Calculated properties

heavily indium-doped ZnTe (F-43m, 1.1×10²¹ dopant atoms/cm³ on 6.25% of the zinc sites), periodic array of neutral dopants, at the undoped r2SCAN+rVV10 lattice, no spin-orbit coupling by HSE06 on r2SCAN geometries (remark: not checked against measurements) => calculated bandgap of the undoped material 2.283 eV
BN in the cubic F-43m structure with 3.12% of the B atoms replaced by C (2.7×10²¹ cm⁻³), periodic array of neutral dopants, at the undoped r2SCAN lattice, site symmetry 3m, no spin-orbit coupling by HSE06 on r2SCAN geometries (remark: not checked against measurements) => calculated bandgap of the undoped material 5.785 eV, calculated E_g between filled and empty bands (doped supercell, sampled k-points) 1.628 eV
magnesium-doped AlAs (F-43m) with a dopant concentration of 6.8×10²⁰ atoms/cm³ (3.12% of the aluminum replaced), periodic array of neutral dopants, at the undoped r2SCAN lattice, no spin-orbit coupling by r2SCAN (remark: not checked against measurements) => calculated bandgap of the undoped material 1.807 eV
heavily cadmium-doped GaP (F-43m, 1.5×10²¹ dopant atoms/cm³ on 6.25% of the gallium sites), periodic array of neutral dopants, at the undoped r2SCAN lattice, no spin-orbit coupling by LAK on r2SCAN geometries (remark: not checked against measurements) => calculated bandgap of the undoped material 2.241 eV
2H-MoTe2 (space group P63/mmc) doped with 1.6×10²¹ cm⁻³ vanadium occupying 12.5% of the molybdenum sites, bulk layered crystal, periodic array of neutral dopants, at the undoped r2SCAN+rVV10 lattice, no spin-orbit coupling by HSE06 on r2SCAN+rVV10 geometries (remark: not checked against measurements) => calculated bandgap of the undoped material 1.181 eV, calculated E_g between filled and empty bands (doped supercell, sampled k-points) 0.321 eV
crystalline InGaZnO4 (R3m) at a substitutional Sr doping level of 1.4×10²¹/cm³ (Zn-site fraction 11.1%), crystal with Ga and Zn in separate layers, periodic array of neutral dopants, at the undoped r2SCAN lattice, no spin-orbit coupling by r2SCAN (remark: not checked against measurements) => calculated bandgap of the undoped material 1.749 eV, calculated E_g between filled and empty bands (doped supercell, sampled k-points) 1.902 eV
ZnS in the cubic F-43m structure with 6.25% of the Zn atoms replaced by Ga (1.6×10²¹ cm⁻³), periodic array of neutral dopants, at the undoped r2SCAN lattice, no spin-orbit coupling by LAK on r2SCAN geometries (remark: not checked against measurements) => calculated bandgap of the undoped material 3.190 eV, calculated E_g between filled and empty bands (doped supercell, sampled k-points) 0.230 eV
Ga_Zn-doped MgZnO2 (Pmc2_1, 3.12% of Zn sites, 6.6×10^20 cm^-3), ordered alloy, periodic array of neutral dopants, at the undoped r2SCAN lattice, no spin-orbit coupling by TASK on r2SCAN geometries (remark: not checked against measurements) => calculated bandgap of the undoped material 3.782 eV
HfS2 (P-3m1) with N replacing 5.56% of the S atoms, i.e. 1.7×10²¹ N atoms per cm³, bulk layered crystal, periodic array of neutral dopants, at the undoped r2SCAN+rVV10 lattice, no spin-orbit coupling by TASK on r2SCAN+rVV10 geometries (remark: not checked against measurements) => calculated bandgap of the undoped material 1.939 eV
MgZnO2, Pmc2₁ phase, with 6.25% of Mg replaced by Nb (1.3 × 10^21 cm^-3), ordered alloy, periodic array of neutral dopants, at the undoped r2SCAN lattice, no spin-orbit coupling by HSE06 on r2SCAN geometries (remark: not checked against measurements) => calculated bandgap of the undoped material 3.844 eV
3C-SiC (F-43m) with Tl on 6.25% of the Si sites (3.0×10²¹ cm⁻³), periodic array of neutral dopants, at the undoped r2SCAN lattice, no spin-orbit coupling by r2SCAN (remark: not checked against measurements) => calculated bandgap of the undoped material 1.720 eV
selenium-doped SiGe (F-43m) with a dopant concentration of 3.7×10²⁰ atoms/cm³ (1.56% of the germanium replaced), ordered alloy, periodic array of neutral dopants, at the undoped r2SCAN lattice, no spin-orbit coupling by HSE06 on r2SCAN geometries (remark: not checked against measurements) => calculated bandgap of the undoped material 1.092 eV